Calculated properties

Cu2HfMnS4 in C2/m, #12 | r2SCAN+rVV10 | volume: 18 Å³ per atom